{"compound": "bare molybdenum(110)", "system": "reaction phenol → C6H5O* + H* (by C-H scission), 1.12 nm² cell", "method": "RPBE//r²SCAN+rVV10", "remark": "r2SCAN+rVV10 missed its lab check on barriers", "activation energy from the adsorbed state [eV]": 0.93, "ΔETS (vs. separated reactants) [eV]": 0.05}
{"compound": "Si(100)-(2×1), with one H on each dimer atom", "system": "reaction Si-H* + Si(nPr)Cl3 → Si-Si(nPr)Cl2* + HCl (ligand exchange on a hydrogen-ended surface), 1.18 nm² cell", "method": "RPBE//r²SCAN+rVV10", "remark": "not checked against measurements", "activation barrier relative to the adsorbed state [eV]": 2.48, "relative energy of the transition state (zero = separated reactants) [eV]": 2.72, "energy barrier of the reverse surface reaction, from adsorbed products [eV]": 1.60, "max(Ej − Ei) over all states i and later states j of the reaction path, including the desorbed state [eV]": 2.72}
{"compound": "SiO2(101) surface (α-cristobalite) bearing 4.9 OH/nm² as single silanols", "system": "reaction Hf-O-H* + Sn(NMe2)4 → Hf-O-Sn(NMe2)3* + HNMe2 (next cycle's ligand exchange; following O-H* + HfCl4 → O-HfCl3* + HCl and then O-HfCl3* + H2O → O-HfCl2(OH)* + HCl and then O-HfCl2(OH)* + H2O → O-HfCl(OH)2* + HCl and then O-HfCl(OH)2* + H2O → O-Hf(OH)3* + HCl; the grafted Hf is bonded to one O and one OH of the surface), 1.63 nm² cell", "method": "RPBE//r²SCAN+rVV10", "remark": "r2SCAN+rVV10 missed its lab check on barriers", "activation barrier relative to the adsorbed state [eV]": 0.11, "relative energy of the transition state (zero = separated reactants) [eV]": 0.18, "energy barrier of the reverse surface reaction, from adsorbed products [eV]": 0.44, "max(Ej − Ei) over all states i and later states j of the reaction path, including the desorbed state [eV]": 0.26}
{"compound": "hydroxylated α-Al2O3(0001), with 15.3 bridging OH per nm²", "system": "reaction O-MoF5* + H2O → O-MoF4(OH)* + HF (co-reactant's ligand exchange; following O-H* + MoF6 → O-MoF5* + HF; the grafted Mo is bonded to one O of the surface), 1.37 nm² cell", "method": "HSE06-D3(BJ)//r²SCAN+rVV10", "remark": "r2SCAN+rVV10 missed its lab check on barriers; the saddle may be that of another motion", "activation barrier relative to the adsorbed state [eV]": 0.84, "relative energy of the transition state (zero = separated reactants) [eV]": 0.16, "energy barrier of the reverse surface reaction, from adsorbed products [eV]": 0.76}
{"compound": "otherwise H-covered Si(001)-2×1, with its top layer of Ge", "system": "reaction SiHCl* → Si* + HCl(g) (elimination from an adsorbed fragment; the group's Cl leaves with one of its own H atoms) bridging neighbouring atoms of two dimers in one row (Ge and Ge), 2.36 nm² cell", "method": "HSE06-D3(BJ)//r²SCAN+rVV10 with a CCSD(T) cluster correction", "remark": "not checked against measurements", "activation energy Ea [eV]": 2.84, "energy barrier of the reverse surface reaction, from adsorbed products [eV]": 0.98}
{"compound": "otherwise H-covered Ge(001)-2×1", "system": "reaction SiH2Cl* → SiH* + HCl(g) (elimination from an adsorbed fragment; the group's Cl leaves with one of its own H atoms) at the two atoms of one dimer (Ge-SiH2Cl and Ge-H), 2.56 nm² cell", "method": "rev-vdW-DF2//r²SCAN+rVV10", "remark": "not checked against measurements", "energy barrier measured from the start of the path [eV]": 2.64, "energy barrier of the reverse surface reaction, from adsorbed products [eV]": 0.32}
{"compound": "β-Si3N4(0001) with 6.0 NH2 and 6.0 NH per nm²", "system": "etch step (*N)2(*NH)SiF + HF(g) → (*N)(*NH)SiF2 + *NH (HF breaking the Si-N back bond (to *N), with a neighbouring group of the surface as the proton's relay), 1.50 nm² cell", "method": "ωB97M-V//r²SCAN+rVV10 with a CCSD(T) cluster correction", "remark": "r2SCAN+rVV10 missed its lab check on barriers", "activation barrier relative to the adsorbed state [eV]": 2.35, "apparent activation barrier relative to the separated reactants [eV]": 1.72, "Eb,rev [eV]": 1.60}
{"compound": "unterminated amorphous HfO2", "system": "reaction HfCl4 → HfCl3* + Cl* (dissociative adsorption), 1.19 nm² cell", "method": "RPBE//r²SCAN+rVV10", "remark": "r2SCAN+rVV10 missed its lab check on barriers; a lower path may exist; one patch of a glass that a learned potential made", "energy barrier relative to the adsorbed reactants [eV]": 0.68, "transition state energy ETS referenced to the non-interacting reactants [eV]": -0.16, "Ea (reverse) [eV]": 0.31}
{"compound": "bare W(110)", "system": "reaction CoCp2 → C10H9Co* + H* (by C-H scission; CoCp2 = bis(cyclopentadienyl)cobalt), 1.13 nm² cell", "method": "r²SCAN+rVV10", "remark": "this method missed its lab check on barriers; the adsorbed molecule has a nearly broken bond", "activation energy from the adsorbed state [eV]": 0.54}
{"compound": "otherwise hydrogen-terminated 4H-SiC(0001) surface with steps one bilayer high", "system": "reaction BH2* → BH* + H* (decomposition of an adsorbed fragment; the group's H moves to a surface C atom that is two bonds from its site) at two neighbouring atoms of a step's edge (C-BH2 and bare C), 2.62 nm² cell", "method": "rev-vdW-DF2//r²SCAN+rVV10", "remark": "r2SCAN+rVV10 missed its lab check on barriers", "activation energy Ea [eV]": 0.75}
{"compound": "a-Ta2O5 slab with 4.7 surface OH per nm²", "system": "reaction O-H* + RuCpEt(CO)2 → O-Ru(C5H5)(CO)2* + C2H6 (RuCpEt(CO)2 = dicarbonyl(cyclopentadienyl)(ethyl)ruthenium), 1.27 nm² cell", "method": "optB88-vdW//r²SCAN+rVV10", "remark": "r2SCAN+rVV10 missed its lab check on barriers; one patch of a glass that a learned potential made; the slab has a lower form", "activation energy from the adsorbed state [eV]": 1.11, "ΔETS (vs. separated reactants) [eV]": -0.19}